Simulation summary

With RPBE, we obtain for Cl at the Σ9 (221)[1-10] symmetric tilt grain boundary in bcc Mo (1.12 solute atoms per nm²) (remark: the same calculation in r2SCAN missed its lab check) an impurity segregation energy at its preferred segregation site, relative to its preferred site in bulk molybdenum (negative if bound) of -1.99 eV.